Simulation summary

| Compound | Symmetry | System | Method | Remark | Result | lab value |
|---|---|---|---|---|---|---|
| MgNiCr4O8 | #216 | +3.6% biaxial strain in the (111) plane, other dimensions held | LDA | doubtful | density of states within about 0.4 eV of the Fermi level 0.617 states/eV per atom; spin polarisation near the Fermi level 12.60 % | - |
| Ti2NbMoAl12 | Pmmm | -0.5% biaxial strain in the (100) plane | PW91 | - | density of states within about 0.4 eV of the Fermi level 0.298 states/eV per atom | - |
| HfNbNi6 | #187 | - | MACE-MPA-0 (machine-learned potential) | without LO-TO splitting | top optical phonon 231 cm-1 | - |
| PdAg5Sn2 | #25 | - | PBE | - | longest distance from Pd to its first shell of neighbours 3.031 Å | - |
| ZrPtSi2 | #31 | -1.2% biaxial strain in the (010) plane | PBE | - | longest distance from Zr to its first shell of neighbours 3.638 Å; strain normal to the (010) plane 1.320 % | - |
| TiSiC2 | R3m | +1.5% biaxial strain in the (0001) plane | PBEsol | - | strain normal to the (0001) plane -0.823 % | - |
| barium chloride (BaCl2) | #164 | - | PBE+D3(BJ) | - | static permittivity 6 | BaCl2 (Pnma): static permittivity = 11.4 (293 K, anhydrous, at 60 MHz) |
| NaNdO2 | I41/amd | - | PBE | not the ground state; doubtful: the run may have ended in a false, metastable or unconverged electronic or spin state | volume 16 Å³/atom | - |
| CoNiGeSi | #6 | -0.8% uniaxial strain along [100] | PBE | - | lattice constant a 5.235 Å; lattice constant b 3.317 Å; lattice constant c 5.872 Å; density 7.111 g/cm³; mean distance to the nearest neighbour 2.307 Å; shortest distance from Si to its first shell of neighbours 2.272 Å | - |
| KInSn | #216 | - | PBEsol | - | energy of formation -0.1 eV/atom | - |
| SnPbSi | #6 | - | PET-MAD-S 1.6 (machine-learned potential) | - | shear modulus (Hill average) 21.83 GPa; Young's modulus (Hill average) 56.58 GPa | - |
| NbSiC2 | P63mc | - | r2SCAN | - | density of states within about 0.2 eV of the Fermi level 0.389 states/eV per atom | - |
| FeCoSi4 | R-3m | - | PET-OMat-S (machine-learned potential) | - | shear modulus (Hill average) 61.86 GPa; Young's modulus (Hill average) 160.3 GPa; elastic constant C11 223.5 GPa; elastic constant C12 89.52 GPa; elastic constant C13 77.46 GPa; elastic constant C33 241.1 GPa | - |
| Sr2PdAu3Ge4 | #24 | - | r2SCAN | - | energy of formation -0.6 eV/atom | - |
| TiReSe4 | #187 | on the lattice of WReSe4 | PBE+D3(BJ) | - | mean distance to the nearest neighbour 2.522 Å; mean distance from the Ti site to its 6 nearest neighbours 2.521 Å | - |
| LiTlSn2As4 | #82 | at 3 GPa | PBE0@PBE | - | computed smallest direct gap 1.190 eV | - |